{"formula": "first transition state in the aqueous cleavage of the B-O bond of B(OH)2-OSi(OH)3 (a cluster model of borosilicate glass) by HF2⁻", "case": "2 further explicit waters, etchant at 1 mol/L, associative path; at this point: B-F forms", "xc": "B3LYP-D4/C-PCM", "B(central)–O(leaving) bond length [Å]": 1.416, "magnitude of the imaginary wavenumber [1/cm]": 266, "B-F distance (forming bond) [Å]": 1.919, "∠(forming bond, bond to LG) [°]": 99}